crystal, space group, case, method, remark, result
SnZnSSe, -, "In substituting for Zn in a sheet, 1 in 9", PBEsol, doubtful, net spin magnetic moment per cell 0.496 μ_B; maximum local spin moment 0.042 μ_B
In3Zn2, P6_3/mmc, "neutral In_Zn, 30-atom simulation cell", r2SCAN, -, average outward movement of the atoms coordinating the defect site 0.145 Å; maximum atomic displacement in the host lattice 0.167 Å
ordered Hf0.2Ti0.8N, I4/mmm, -, PBEsol, -, E_f -1.89 eV per atom
AuGaSe2, P42/m, "(101) surface, 17.6 Å film", HSE06, -, calculated smallest valence-to-conduction band gap at the same k-point 3.011 eV
Mn2YB2(100) surface, I4/mmm, film thickness 3.4 Å, PBEsol, -, specific surface energy 2.56 J/m²
AuAgK2Te2(11-20) surface, P-6m2, film thickness 9.4 Å, WC, -, EA 2.43 eV
CoFe3Mn, I4mm, "neutral V_Fe (next to 4 Fe and 4 Mn), supercell size: 25 atoms, reference: pure elements", PET-OMat-S (machine-learned potential), -, defect formation enthalpy ΔH_f 1.78 eV
ZnInLaTe3, P2_1/m, -, PBEsol, -, minimum interatomic distance 2.643 Å
Cu2NiMn(100) surface, I4/mmm, film thickness 3.5 Å, PBEsol, -, E_vac − E_F 4.44 eV
Ga3Al2P3Sb2, Cm, -, r2SCAN, -, lattice parameter a 6.991 Å; length of lattice vector b 20.34 Å; lattice parameter c 4.051 Å
Cu7Zn2, P-62m, -, PBEsol, without LO-TO splitting, highest-frequency Γ mode without LO–TO splitting 254 cm^-1
2H-NiBaO3, -, -, optB88-vdW, -, calculated band gap E_g 1.19 eV